First-principles data

Within r2SCAN+rVV10, the etch step (*N)2(*NH)SiBr + HF(g) + H2O(g) → (*N)2(*NH)SiF + HBr(g) + H2O(g) (HF replacing Br, with H2O as the proton's relay) on β-Si3N4(0001) with 6.0 NH2 and 6.0 NH per nm² (1.50 nm² cell) is found to have a ZPE correction to the coadsorption energy of both molecules before reaction of 0.16 eV and a zero-point contribution to ΔE_rxn from separated reactants to separated products of -0.03 eV.
The etch step *Hf + *OH + HF(g) + NH3(g) → *Hf-F + H2O(g) + NH3(g) (HF turning OH into H2O, with NH3 as the proton's relay) on hydroxyl-terminated m-HfO2(-111) with 2.3 terminal and 2.3 bridging OH groups per nm² (cell area 1.31 nm²) was studied in r2SCAN+rVV10, where its ZPE correction to the coadsorption energy of the two reactant molecules before reaction equals 0.21 eV and its zero-point vibrational energy correction to the overall reaction energy, separated reactants to separated products equals 0.00 eV.
The reaction O-Ru(C5H5)* + H2O + H2O → O-Ru(OH)* + CpH + H2O (co-reactant's ligand exchange; following O-H* + RuCp2 → O-Ru(C5H5)* + CpH; the grafted Ru is bonded to one O and one OH of the surface) on SiO2(101) surface (α-cristobalite) bearing 4.9 OH/nm² as single silanols (surface supercell of 1.63 nm²) was studied in r2SCAN+rVV10, where its zero-point correction to the co-adsorption energy of both molecules before reaction equals 0.20 eV and its zero-point vibrational energy (ZPVE) correction to the reaction energy between separated reactants and separated products equals 0.00 eV.
Within r2SCAN+rVV10, the etch step (*Ge)(*Si)(*SiH)SiF + HF(g) + H2O(g) → (*Si)(*SiH)SiF2 + *GeH + H2O(g) (HF breaking the Si-Ge back bond, with H2O as the proton's relay; Ge in place of one of the site's Si neighbours) on Si(100)-(2×1), with one H on each dimer atom (1.18 nm² cell) is found to have a ZPE correction to the coadsorption energy of the two reactant molecules before reaction of 0.18 eV and a zero-point vibrational energy correction to the overall reaction energy, separated reactants to separated products of 0.01 eV.